[TM] HfZrSnS₂Te₃Se in #8 (remark: doubtful: it includes the strain energy of another functional's geometry): energy of mixing from HfZr2S2Te3Se and HfSn2S2Te3Se in the P1 structure = -10.24 meV/atom